Calculated properties

GaAlNSb [Cm, no. 8], Cm ordering, 50% unlike pairs | HSE06 (remark: doubtful: it includes the strain energy of another functional's geometry) | relative energy vs. Pmc21 ordering: 21.15 meV atom⁻¹
MgCdTe2 [P1], Cm order with 58% unlike pairs | HSE06 | relative energy vs. Pmc21 ordering: -0.014 meV atom⁻¹